First-principles data

According to PBE, monoclinic VNbTa2O10 (Pm) has a mixing energy relative to TaNbO5 and TaVO5 in the P2/m structure of 1.874 meV per atom.